DFT results

* (001) PtIr surface in I4_1/amd, No. 141, 7.8 Å thick: r²SCAN nearest-neighbor distance averaged over all atoms 2.672 Å, slab thickness d between the centres of the outermost atoms 5.837 Å, minimum atomic pair distance r_min 2.644 Å
* Bi2AgO3F in P2_1/m, No. 11: LDA hole eff. mass (directional harmonic avg.) 1.202 m₀
* (11-20) PtLa2Ba surface in R-3m, No. 166, 6.3 Å thick: HSE06 (remark: doubtful: it includes the strain energy of another functional's geometry) γ_surf 0.64 J m-2
* BaNiSn in P213, (001) surface, 10.3 Å film: GGA-PBEsol electron work function 3.21 eV
* PdNiCo8Fe3 in Cm, No. 8: GGA-PBEsol mean Ni–neighbor distance (12 nearest neighbors) 2.475 Å, mean Pd–neighbor distance (12 nearest neighbors) 2.547 Å
* Zr6BI12 in R-3, No. 148, neutral Zr-on-I antisite (Zr_I) (3-fold site), supercell size: 38 atoms: GGA-PBEsol mean density of states in a window of roughly ±0.4 eV centred on E_F 0.325 states/eV per atom
* (001) NiBaSi surface in Cmce, No. 64, 15.0 Å thick: MACE-MPA-0 (machine-learned potential) γ_surf 0.96 J m-2
* (10-10) Pb6Se5Te surface in P-3m1, No. 164, 7.5 Å thick: PET-OMAD-S (machine-learned potential) γ_surf 0.42 J m-2
* HfSb2 in I4/mcm, No. 140: HSE06 mean density of states in a window of roughly ±0.2 eV centred on E_F 0.178 states/eV per atom
* LaSb, (110) surface slab, about 15 Å thick, with gadolinium in place of the outermost lanthanum: HSE03 magnetic moment per atom 1.53 μB/atom
* ordered Hf1.5Ti0.5V3Mo2 in Cm, No. 8: r²SCAN mean density of states in a window of roughly ±0.4 eV centred on E_F 1.260 states/eV per atom, energy of mixing ΔE_mix (reference states: Ti2V3Mo2 and Hf2V3Mo2, both in space group R-3m) 1.162 meV per atom
* Fe9Y2La in R-3m, No. 166, neutral Y vacancy (V_Y), 36-atom supercell, referenced to the pure elements: r²SCAN (remark: doubtful: it includes the strain energy of another functional's geometry) formation energy 2.25 eV
* AlCuCo4Ni6 in Imm2, No. 44: MACE-MPA-0 (machine-learned potential) bulk modulus K 189 GPa
* InAsS in P2_1/m, No. 11, P at the As position (P_As), 1 of 8 replaced: HSE06 calculated largest energy gap near the Fermi level 0.226 eV, calculated energy separation between the highest filled and lowest empty states 0.226 eV
* La3NOS2 in C2/m, No. 12, Br at the S position (Br_S) (6-fold site), 1 of 8 replaced: vdW-DF3-opt2 (remark: doubtful: it includes the strain energy of another functional's geometry) energy of substitution 0.84 eV
* BaLa2Te4 in Cmcm, Sb substituting for Te (next to 2 Ba and 2 La), 1 in 16: MACE-MPA-0 (machine-learned potential) energy of substitution 2.00 eV
* (100) AlFe3 surface in I4/mmm, No. 139, 6.0 Å thick: r²SCAN mean density of states in a window of roughly ±0.2 eV centred on E_F 0.693 states/eV per atom, largest on-site spin moment 2.877 μ_B
* GaTi2N MAX phase, Co at the Ga position (Co_Ga), 1 of 8 replaced: r²SCAN lattice parameter along the a axis 2.991 Å, c-axis lattice parameter 13.17 Å, ⟨d⟩ from the doped site to its 12 NNs 2.847 Å, change in average atomic volume -1.077 %
* Mo3Cr4 in I4/mmm, (110) surface, 8.4 Å film: r²SCAN γ_surf 3.06 J m-2
* In2HfO5 in Cmcm: r²SCAN+D3(BJ) E_f -2.53 eV per atom
* ZnCd5S2Se4 in P31m, No. 157: HSE06 calculated largest energy gap near the Fermi level 1.864 eV, calculated energy separation between the highest filled and lowest empty states 1.864 eV
* (11-20) ordered Ga0.5Al0.5Bi surface in R3m, No. 160, 6.7 Å thick: N12 (remark: doubtful) electron work function 4.10 eV
* Pb2KC2O6F in P6_3/mmc, No. 194, free-standing 2D crystal, 2 ML: vdW-DF-C09 E_vac − E_VBM 5.12 eV
* Ti3Cu4Ge2 in P31m, neutral Cu-on-Ti antisite, 27-atom cell: r²SCAN mean density of states in a window of roughly ±0.4 eV centred on E_F 0.521 states/eV per atom